Simulation summary

B<sub>2</sub>Na<sub>6</sub>O<sub>7</sub> in P-1 | derived from HSE06, and from the study of self-trapping (r2SCAN, with the carrier's self-interaction removed), with any spin-orbit correction | computed conduction band minimum relative to the small hole polaron level, with any spin-orbit correction to E<sub>g</sub> 1.77 eV
O<sub>7</sub>TeV<sub>2</sub> in P2<sub>1</sub>2<sub>1</sub>2<sub>1</sub> | derived from HSE06, and from the study of self-trapping (r2SCAN, with the carrier's self-interaction removed), with any spin-orbit correction | computed conduction band minimum relative to the small hole polaron level, with any spin-orbit correction to E<sub>g</sub> 1.61 eV